Computed values

When Lu4Pd3PtBi4 (space group P-43m, No. 215) is calculated with DFT (PBEsol), the shear modulus (Hill average) is 42.20 GPa, the Young's modulus (Hill average) is 110.2 GPa, the elastic constant C11 is 146.2 GPa, the elastic constant C12 is 69.00 GPa, the elastic constant C44 is 44.80 GPa and the Poisson's ratio (Hill average) is 0.306.

When MgCuP (space group P4/nmm, No. 129) is calculated with PET-OMAD-S (machine-learned potential), the shear modulus (Hill average) is 50.87 GPa, the Young's modulus (Hill average) is 129.1 GPa, the energy relative to the F-43m structure is -76.26 meV/atom, the Poisson's ratio (Hill average) is 0.269, the longitudinal speed of sound in a polycrystal is 6.011 km/s and the transverse speed of sound in a polycrystal is 3.378 km/s.

When Cs2MgI3Cl (space group Immm, No. 71) is calculated with PET-OMAD-S (machine-learned potential), the shear modulus (Hill average) is 6.97 GPa, the Young's modulus (Hill average) is 18.09 GPa, the highest zone-centre vibration of the computed cell is 211.4 cm⁻¹, the energy of mixing from Cs2MgCl4 and Cs2MgI4 in the I4/mmm structure is 0.769 meV/atom, the Poisson's ratio (Hill average) is 0.298 and the longitudinal speed of sound in a polycrystal is 2.403 km/s.

We ran MACE-MPA-0 (machine-learned potential) on YTiN (space group P4/nmm, No. 129) and found that its shear modulus (Hill average) is 76.47 GPa, its Young's modulus (Hill average) is 193.5 GPa, its elastic constant C11 is 219.4 GPa, its elastic constant C12 is 101.0 GPa, its elastic constant C13 is 93.83 GPa and its elastic constant C33 is 219.0 GPa.

We ran PET-OMat-S+D3(BJ) (machine-learned potential) on P2S3 (space group Pnma, No. 62) and found that its shear modulus (Hill average) is 11.61 GPa, its Young's modulus (Hill average) is 29.75 GPa and its Poisson's ratio (Hill average) is 0.282.

We ran PET-OMat-S (machine-learned potential) on Li2CaZnSb2 (space group P-4m2, No. 115) and found that its shear modulus (Hill average) is 15.69 GPa, its Young's modulus (Hill average) is 40.84 GPa, its elastic constant C11 is 58.81 GPa, its elastic constant C12 is 21.42 GPa, its elastic constant C13 is 21.79 GPa and its elastic constant C33 is 60.83 GPa.

When K2GaAlO4 (space group P2/m, No. 10) is calculated with MACE-MPA-0 (machine-learned potential), the shear modulus (Hill average) is 64.22 GPa, the Young's modulus (Hill average) is 161.7 GPa, the Poisson's ratio (Hill average) is 0.259, the longitudinal speed of sound in a polycrystal is 6.919 km/s, the transverse speed of sound in a polycrystal is 3.947 km/s and the elastic Debye temperature is 570.0 K.

When Cs3K3BrCl2I3 (space group Cm, No. 8) is calculated with PET-OMAD-S (machine-learned potential), the shear modulus (Hill average) is 5.68 GPa, the Young's modulus (Hill average) is 14.75 GPa, the highest zone-centre vibration of the computed cell is 113.4 cm⁻¹, the energy of mixing from CsKBrI and CsKClI in the R3m structure is 0.871 meV/atom, the Poisson's ratio (Hill average) is 0.298 and the longitudinal speed of sound in a polycrystal is 2.408 km/s.

We ran PET-OMAD-S (machine-learned potential) on ZrMo2N3 (space group P-6m2, No. 187) and found that its shear modulus (Hill average) is 128.7 GPa, its Young's modulus (Hill average) is 336.7 GPa, its elastic constant C11 is 447.9 GPa, its elastic constant C12 is 211.9 GPa, its elastic constant C13 is 212.2 GPa and its elastic constant C33 is 463.8 GPa.

We ran PET-OMat-S (machine-learned potential) on Zn4SSe2Te (space group P-4m2, No. 115) and found that its shear modulus (Hill average) is 26.66 GPa, its Young's modulus (Hill average) is 68.74 GPa, its elastic constant C11 is 98.56 GPa, its elastic constant C12 is 23.46 GPa, its elastic constant C13 is 42.58 GPa and its elastic constant C33 is 74.88 GPa.

We ran PET-OMat-S (machine-learned potential) on AlBiS2 (space group P2/c) and found that its shear modulus (Hill average) is 23.10 GPa, its Young's modulus (Hill average) is 62.35 GPa, its Poisson's ratio (Hill average) is 0.350, its longitudinal speed of sound in a polycrystal is 4.240 km/s, its transverse speed of sound in a polycrystal is 2.039 km/s and its elastic Debye temperature is 242.0 K.

When Sr4Mn4SnGe3 (space group I4mm, No. 107) is calculated with PET-OMat-S (machine-learned potential) (remark: not the ground state), the shear modulus (Hill average) is 23.59 GPa, the Young's modulus (Hill average) is 52.19 GPa, the highest zone-centre vibration of the computed cell is 214.9 cm⁻¹, the Poisson's ratio (Hill average) is 0.106, the longitudinal speed of sound in a polycrystal is 3.274 km/s and the transverse speed of sound in a polycrystal is 2.173 km/s.

When Hg2ZnSeTe2 (space group Cm, No. 8) is calculated with PET-OMat-S (machine-learned potential), the shear modulus (Hill average) is 16.18 GPa, the Young's modulus (Hill average) is 42.54 GPa, the Poisson's ratio (Hill average) is 0.315, the longitudinal speed of sound in a polycrystal is 2.950 km/s, the transverse speed of sound in a polycrystal is 1.534 km/s and the elastic Debye temperature is 160.6 K.

We ran PET-OMAD-S (machine-learned potential) on BaPtO3 (space group Cmcm, No. 63) and found that its shear modulus (Hill average) is 59.49 GPa, its Young's modulus (Hill average) is 157.6 GPa, its Poisson's ratio (Hill average) is 0.325, its longitudinal speed of sound in a polycrystal is 4.953 km/s, its transverse speed of sound in a polycrystal is 2.522 km/s and its elastic Debye temperature is 353.3 K.

When Ta2NbCN2 (space group Ama2, No. 40) is calculated with SevenNet-l3i5 (machine-learned potential), the shear modulus (Hill average) is 119.0 GPa, the Young's modulus (Hill average) is 315.0 GPa, the Poisson's ratio (Hill average) is 0.323, the longitudinal speed of sound in a polycrystal is 6.264 km/s, the transverse speed of sound in a polycrystal is 3.201 km/s and the elastic Debye temperature is 469.1 K.

When ScInSb2Se6 (space group Pm) is calculated with DFT-LDA, the shear modulus (Hill average) is 17.50 GPa, the Young's modulus (Hill average) is 45.55 GPa, the highest zone-centre vibration of the computed cell is 255.9 cm⁻¹ and the Poisson's ratio (Hill average) is 0.301.

We ran DFT (PBEsol) on Pb6HfO8 (space group Fm-3m, No. 225) and found that its shear modulus (Hill average) is 44.05 GPa, its Young's modulus (Hill average) is 114.5 GPa, its elastic constant C11 is 166.3 GPa, its elastic constant C12 is 60.06 GPa, its elastic constant C44 is 38.88 GPa and its Poisson's ratio (Hill average) is 0.300.

When BaZnAsH (space group P4/nmm, No. 129) is calculated with PET-MAD-S 1.6 (machine-learned potential), the shear modulus (Hill average) is 30.16 GPa, the Young's modulus (Hill average) is 72.85 GPa, the elastic constant C11 is 100.1 GPa, the elastic constant C12 is 12.20 GPa, the elastic constant C13 is 26.48 GPa and the elastic constant C33 is 52.96 GPa.

We ran PET-OMAD-S (machine-learned potential) on FeTi (space group R-3m, No. 166) and found that its shear modulus (Hill average) is 88.77 GPa, its Young's modulus (Hill average) is 229.7 GPa, its elastic constant C11 is 341.5 GPa, its elastic constant C12 is 107.7 GPa, its elastic constant C44 is 73.76 GPa and its highest zone-centre vibration of the computed cell is 276.7 cm⁻¹.

When Sr2Au (space group I4/mmm, No. 139) is calculated with SevenNet-l3i5 (machine-learned potential), the shear modulus (Hill average) is 13.47 GPa, the Young's modulus (Hill average) is 34.44 GPa, the elastic constant C11 is 45.62 GPa, the elastic constant C12 is 10.71 GPa, the elastic constant C13 is 17.21 GPa and the elastic constant C33 is 53.34 GPa.

We ran PET-MAD-S 1.6 (machine-learned potential) on TaNb3C2P2 (space group P3m1, No. 156) and found that its shear modulus (Hill average) is 121.0 GPa, its Young's modulus (Hill average) is 303.9 GPa, its elastic constant C11 is 322.4 GPa, its elastic constant C12 is 125.8 GPa, its elastic constant C13 is 149.5 GPa and its elastic constant C33 is 376.2 GPa.

We ran PET-OMat-S (machine-learned potential) on HfTaSi (space group P4/nmm, No. 129) and found that its shear modulus (Hill average) is 61.77 GPa, its Young's modulus (Hill average) is 164.0 GPa, its elastic constant C11 is 197.8 GPa, its elastic constant C12 is 176.9 GPa, its elastic constant C13 is 90.52 GPa and its elastic constant C33 is 317.2 GPa.

When Ca2ScN3 (space group Immm, No. 71) is calculated with MACE-MPA-0 (machine-learned potential), the shear modulus (Hill average) is 43.83 GPa, the Young's modulus (Hill average) is 115.5 GPa, the Poisson's ratio (Hill average) is 0.317, the longitudinal speed of sound in a polycrystal is 7.030 km/s, the transverse speed of sound in a polycrystal is 3.639 km/s and the elastic Debye temperature is 503.5 K.

When BaMoO4 (space group Cmcm, No. 63) is calculated with DFT (PBEsol), the shear modulus (Hill average) is 14.08 GPa, the Young's modulus (Hill average) is 37.85 GPa, the Poisson's ratio (Hill average) is 0.344, the longitudinal speed of sound in a polycrystal is 3.666 km/s and the transverse speed of sound in a polycrystal is 1.789 km/s.